Crystal & Case & Functional & Remark & Result \\
\hline
bare amorphous InGaZnO4 & Si atom (bonded to 2 H and 2 I, and to O of the surface) of intact adsorbed SiH2I2, coverage 0.86 per nm² & r²SCAN ΔSCF on r²SCAN+rVV10 geometries & not checked against measurements; one small patch, and a learned potential made the glass; at best metastable, as a reacted form is lower & core-level Si 2p3/2 binding-energy shift (relative to Si bonded to 2 H and 2 I in gaseous SiH2I2) 0.09 eV; initial-state part of the Si 2p3/2 shift (relative to Si bonded to 2 H and 2 I in gaseous SiH2I2) 1.32 eV; final-state (screening) part of the Si 2p3/2 shift (relative to Si bonded to 2 H and 2 I in gaseous SiH2I2) -1.23 eV \\
bare MgO(100) & Si atom (bonded to N and 3 C) of intact adsorbed SiMe3(NMe2), coverage 0.71 per nm² & r²SCAN ΔSCF on r²SCAN+rVV10 geometries & not checked against measurements & core-level Si 2p3/2 binding-energy shift (relative to Si bonded to N and 3 C in gaseous SiMe3(NMe2)) -0.11 eV; initial-state part of the Si 2p3/2 shift (relative to Si bonded to N and 3 C in gaseous SiMe3(NMe2)) 0.76 eV; final-state (screening) part of the Si 2p3/2 shift (relative to Si bonded to N and 3 C in gaseous SiMe3(NMe2)) -0.87 eV \\
a-SiO2 with OH coverage of 4.1 nm⁻² & Si atom (in C4H12NSi; bonded to 2 H and N, and to O of the surface) of the adsorbed product of the step O-H* + SiH2(NEt2)2 → O-SiH2(NEt2)* + HNEt2, adsorption density 0.69 nm⁻² & r²SCAN ΔSCF on r²SCAN+rVV10 geometries & not checked against measurements; one small patch, and a learned potential made the glass; the surface is metastable, as it has a lower form; the product may have lower forms & core-level Si 2p3/2 binding-energy shift (relative to Si bonded to 2 H and 2 N in gaseous SiH2(NEt2)2) 1.32 eV; initial-state part of the Si 2p3/2 shift (relative to Si bonded to 2 H and 2 N in gaseous SiH2(NEt2)2) 1.66 eV; final-state (screening) part of the Si 2p3/2 shift (relative to Si bonded to 2 H and 2 N in gaseous SiH2(NEt2)2) -0.34 eV \\
bare NiSi(010), in the setting Pnma, whose b is the shortest axis & Si atom (bonded to 3 H, and to 2 Ni and Si of the surface) of intact adsorbed SiH3, coverage 0.89 per nm² & PBEsol ΔSCF on r²SCAN+rVV10 geometries & not checked against measurements; the thin slab distorts; the surface is metastable, as it has a lower form; at best metastable, as a reacted form is lower & core-level Si 2p3/2 binding-energy shift (relative to Si bonded to 4 H in gaseous SiH4, after adding the adsorbate-free surface's work function) -2.20 eV \\
hydroxylated (-111) surface of monoclinic HfO2 with 2.3 terminal and 2.3 bridging OH groups per nm² & Si atom (in C3H9Si; bonded to 3 C, and to O of the surface) of the adsorbed product of the step O-H* + SiMe3(NMe2) → O-SiMe3* + HNMe2, adsorption density 0.76 nm⁻² & HSE06 ΔSCF on r²SCAN+rVV10 geometries & not checked against measurements; the product may have lower forms & core-level Si 2p3/2 binding-energy shift (relative to Si bonded to N and 3 C in gaseous SiMe3(NMe2)) 0.12 eV \\
bare Rh(111) & Si atom (in C2H6Si; bonded to 2 C, and to 3 Rh of the surface) of reacted SiMe3Cl (split into C2H6Si (on Rh), CH3 (on Rh) and Cl (on Rh)), coverage 1.01 per nm² & RPBE ΔSCF on r²SCAN+rVV10 geometries & not checked against measurements; other products may be lower & core-level Si 2p3/2 binding-energy shift (relative to Si bonded to 3 C and Cl in gaseous SiMe3Cl, after adding the adsorbate-free surface's work function) -2.54 eV \\
bare C54-TiSi2(001) & Si atom (bonded to 3 C and Cl) of intact adsorbed SiMe3Cl, coverage 0.64 per nm² & RPBE ΔSCF on r²SCAN+rVV10 geometries & not checked against measurements; the thin slab distorts; the surface is metastable, as it has a lower form; at best metastable, as a reacted form is lower & core-level Si 2p3/2 binding-energy shift (relative to Si bonded to 3 C and Cl in gaseous SiMe3Cl, after adding the adsorbate-free surface's work function) -1.15 eV \\
unpassivated silicon (100) in the p(2×2) tilted-dimer structure & Si atom (in Cl2HSi; bonded to H and 2 Cl, and to Si of the surface) of reacted SiHCl3 (split into Cl2HSi (on Si) and Cl (on Si)), adsorption density 0.85 nm⁻² & HSE06 ΔSCF on r²SCAN+rVV10 geometries & not checked against measurements; other products may be lower & core-level Si 2p3/2 binding-energy shift (relative to Si bonded to H and 3 Cl in gaseous SiHCl3) -2.79 eV \\